compound; space group; system; functional; mean In 3d5/2 core-level shift due to screening [eV]
Cu2InGaTe4; I-4; element: In; r²SCAN; 0.47